First-principles data

Compound, Symmetry, Case, Functional, Incompressibility [GPa]
Mg2Sn2PAs3, Cc, -, MACE-MPA-0 (machine-learned potential), 49
Be8HfTa3, Fmmm, -, PET-OMat-S (machine-learned potential), 154
ScZrNi4Al2, P-6m2, -, DFT (r2SCAN), 143
SrIn, Pm-3m, -, DFT (PBEsol), 31
KNa2Au3AsP, Cm, atomic ordering with Cm symmetry, PET-OMat-S (machine-learned potential), 28
TlNiAlF6, P312, -, CHGNet 0.3.0 (machine-learned potential), 37
Co2IrAl4, R-3m, lattice fixed to that of Co2NiAl4, DFT (r2SCAN), 209
Hg4Be3Se2Te5, R3m, -, PET-OMAD-S (machine-learned potential), 48
Sc3Au2In, P4/mmm, -, DFT (r2SCAN), 96
half-Heusler LiInSi, -, -, optB88-vdW, 48
Rb2TlGaCl6, P4/mmm, -, PET-OMat-S (machine-learned potential), 21
AlCu5, P2/m, -, EAM (force field), 88